First-principles data

the reaction Ru(Me-amd)2(CO)2* → Ru(CH3NC(CH3)NCH2)(Me-amd)(CO)2* + H* on Al-terminated RuAl(100) precovered with 14.9 Al per nm² (1.61 nm² cell, Me-amd: N,N'-dimethylacetamidinate) was studied in rev-vdW-DF2 (remark: this method missed its lab check on clean surfaces' barriers; the surface itself rearranges; the layer is metastable; it binds differently on the clean surface), where its coverage-induced shift of the transition-state energy from its clean-surface value, both relative to the gas phase equals -0.10 eV.
iodine loss from adsorbed SiH<sub>2</sub>I<sub>2</sub> (SiH<sub>2</sub>I<sub>2</sub>* → SiH<sub>2</sub>I* + I*) on the Si-terminated C54-TiSi<sub>2</sub>(111) slab carrying 3.7 preadsorbed N(CH<sub>3</sub>)<sub>2</sub>/nm² (1.36 nm² cell) was studied in RPBE//rev-vdW-DF2 (remark: the layer rearranges into a higher form than its reference, and a lower one may exist; the clean surface was searched harder than the layer; it binds differently on the clean surface), where its coverage-induced shift of the transition-state energy from its clean-surface value, both relative to the gas phase equals 1.21 eV.
Within rev-vdW-DF2, the reaction Co(acac)3* → Co(CH3C(O)CHC(CH2)O)(acac)2* + H* on Co/Si-terminated CoSi(100) precovered with 10.2 H per nm² (1.56 nm² cell, acac: acetylacetonate) (remark: this method missed its lab check on clean surfaces' barriers; it binds differently on the clean surface) is found to have a coverage-induced shift of the transition-state energy from its clean-surface value, both relative to the gas phase of 1.82 eV.
the reaction Ru(C2H5)Cp(CO)2* → Ru(C2H5)Cp(CO)* + CO* on Ru(10-15) precovered with 11.8 H per nm² (1.69 nm² cell) was studied in RPBE//rev-vdW-DF2 (remark: the saddle has no imaginary mode on a rigid slab; it binds differently on the clean surface), where its coverage-induced shift of the transition-state energy from its clean-surface value, both relative to the gas phase equals 1.57 eV.
the reaction Ir(MeCp)(cod)* → Ir(cyclo[CCH2CH2CHCHCH2CH2CH])(MeCp)* + H* on Ir(111) precovered with 5.6 CO per nm² (1.61 nm² cell, cod: 1,5-cyclooctadiene) was studied in optB88-vdW//rev-vdW-DF2 (remark: the same calculation in rev-vdW-DF2 missed its lab check on clean surfaces' barriers; the clean surface's value is doubtful), where its coverage-induced shift of the transition-state energy from its clean-surface value, both relative to the gas phase equals 0.24 eV.
Within optB88-vdW//rev-vdW-DF2, the reaction AlH3(N(CH3)3)* → AlH3* + N(CH3)3* on Al-terminated θ-CuAl2(001) precovered with 1.1 hfac per nm² (1.83 nm² cell, hfac: hexafluoroacetylacetonate) (remark: the same calculation in rev-vdW-DF2 missed its lab check on clean surfaces' barriers; the saddle has no imaginary mode on a rigid slab; the clean surface's cell may differ in width) is found to have a coverage-induced shift of the transition-state energy from its clean-surface value, both relative to the gas phase of 0.00 eV.
the reaction of adsorbed H<sub>2</sub>O with adsorbed Cl to give adsorbed HCl and adsorbed OH on Mo(110) pre-covered with 8.9 Cl atoms per nm² (1.12 nm² cell) was studied in RPBE//rev-vdW-DF2 (remark: the layer rearranges into a higher form than its reference, and a lower one may exist; it binds differently on the clean surface; the clean surface's value is doubtful), where its coverage-induced shift of the transition-state energy from its clean-surface value, both relative to the gas phase equals 1.79 eV.
Within r²SCAN+rVV10//rev-vdW-DF2, the elementary step SiH<sub>3</sub>* → SiH<sub>2</sub>* + H* on RuSi(110) (CsCl structure, Ru/Si termination) precovered with 14.4 Si nm⁻² (0.97 nm² cell) (remark: the same calculation in rev-vdW-DF2 missed its lab check on clean surfaces' barriers; the barrier may be too high, as the path starts above the reactants' lowest state) is found to have a coverage-induced shift of the transition-state energy from its clean-surface value, both relative to the gas phase of 1.17 eV.
Within RPBE//rev-vdW-DF2, TaF<sub>5</sub>* dissociation into TaF<sub>4</sub>* and F* on Si-terminated TaSi<sub>2</sub>(10-12) with 7.9 preadsorbed Cl atoms per nm² (1.53 nm² cell) (remark: the surface itself rearranges; counts from the reactant's rearranged layer; the top may be too high, as its layer is in a higher form than the reactant's; may include a further rebuilding of the surface; it binds differently on the clean surface) is found to have a coverage-induced shift of the transition-state energy from its clean-surface value, both relative to the gas phase of 2.15 eV.
Within RPBE//rev-vdW-DF2, the reaction Ni(EtCp)2* → Ni(EtCp)* + (EtCp)* on Al/Ni-terminated NiAl(110) precovered with 7.3 CH3 per nm² (1.64 nm² cell) (remark: the barrier may be too high, as the path starts above the reactants' lowest state; a lower path, on which other bonds change too, may exist; the clean surface's value is doubtful) is found to have a coverage-induced shift of the transition-state energy from its clean-surface value, both relative to the gas phase of 2.79 eV.
the step Al(CH<sub>3</sub>CH(CH<sub>2</sub>)CH<sub>3</sub>)3* ⟶ Al(CH<sub>3</sub>CH(CH<sub>2</sub>)CH<sub>3</sub>)2* + CH<sub>3</sub>CH(CH<sub>2</sub>)CH<sub>3</sub>* over Al/Sc-terminated Al<sub>3</sub>Sc(111) bearing 6.9 × 10¹⁴ Br atoms cm⁻² (2.03 nm² cell) was studied in r²SCAN+rVV10//rev-vdW-DF2 (remark: the same calculation in rev-vdW-DF2 missed its lab check on clean surfaces' barriers; it binds differently on the clean surface), where its coverage-induced shift of the transition-state energy from its clean-surface value, both relative to the gas phase equals 1.81 eV.
Within r²SCAN+rVV10//rev-vdW-DF2, the decomposition of surface-bound SiH<sub>3</sub>CH<sub>3</sub> to surface-bound SiH<sub>2</sub>CH<sub>3</sub> and H on Si-terminated IrSi(011) (b < a < c) bearing an F precoverage of 5.1 per nm² (1.57 nm² cell) (remark: the same calculation in rev-vdW-DF2 missed its lab check on clean surfaces' barriers; the clean surface's value is doubtful) is found to have a coverage-induced shift of the transition-state energy from its clean-surface value, both relative to the gas phase of -0.35 eV.